PBEsol on rescaled r2SCAN geometries gives a free-standing 0.57 nm thick (001) film of TaP (space group I41md) (4 atomic layers, unlike faces with the top one Ta-terminated, with 9 Cl atoms/nm² adsorbed in an ordered layer on the top face, 300 K, current along the less conductive in-plane <100> axis) (remark: not checked against measurements; for the clean film: functionals differ widely on its moments) a ballistic conductance normalised by that of the bare film for the same transport direction of 0.617. r2SCAN gives a freestanding 1.24-nm-thick (111)-oriented thin film of orthorhombic Si2Ti (space group Fddd, orthorhombic) (with a the shortest axis and c the longest, 20 atomic layers, both faces Si-terminated and cut 0.28 Å above the next Si layer, with 4.4 Cl atoms/nm² adsorbed in an ordered layer on the top face, 300 K, current along [10-1]) (remark: not checked against measurements; for the clean film: partly reconstructed from the ideal cut) a ballistic conductance normalised by that of the bare film for the same transport direction of 0.960. PBEsol + non-self-consistent spin-orbit coupling on rescaled r2SCAN geometries predicts that a free-standing 1.3 nm thick (0001) film of TaN (space group P-6m2) (9 atomic layers, both faces Ta-terminated, with 6.7 N atoms/nm² adsorbed in an ordered layer on the top face, 300 K, current along [11-20]) (remark: not checked against measurements; a slightly lower magnetic state may exist; for the clean film: functionals differ widely on its moments) has a ballistic conductance normalised by that of the bare film for the same transport direction of 0.928.